## ZrNbBSi(11-20) surface [R3m], 3.4 Å film
RPBE results
electron affinity (EA): 3.96 eV

## reidite (zirconium orthosilicate) [I41/a], (001) slab, 10.5 Å film
r²SCAN+rVV10 results
electron affinity (EA): 3.17 eV

## AlBN2 [Pmc21], (010) surface, 15.0 Å film
PBEsol results
electron affinity (EA): 3.23 eV

## strontium telluride, (110)-oriented film, about 9 Å thick
LDA results
electron affinity (EA): 2.25 eV

## zinc silicon nitride(11-20) surface [P3m1], 9.1 Å film
PBEsol+D3(BJ) results
electron affinity (EA): 4.09 eV

## cesium strontium bromide(100) surface [Pnma], 4.2 Å film
HSE06@PBE results
electron affinity (EA): 2.10 eV

## In2Ga2TeSe3, atomically thin sheet
r2SCAN results
remark: doubtful
electron affinity (EA): 3.98 eV

## Zn2SSe(010) surface [Cm], 9.7 Å film
PBEsol results
electron affinity (EA): 3.67 eV

## GeBiSbS4 [R3m], sheet, 1 layer
PBEsol results
remark: doubtful
electron affinity (EA): 5.10 eV

## t-hafnium dioxide(100) surface, 5.3 Å film
LDA results
electron affinity (EA): 2.37 eV
experiment: HfO2 (phase not stated): electron affinity 2.7 eV

## InGaAsSb(010) surface [Pmm2], 11.0 Å film
PBE results
electron affinity (EA): 4.23 eV

## chalcopyrite lithium indium telluride(110) surface, 6.9 Å film
HSE06@PBE results
electron affinity (EA): 3.58 eV